Q: What does r²SCAN give for monoclinic Ag2Sb2Se3S3 (Cm, #8)?
A: The enthalpy of formation is -0.1 eV per atom.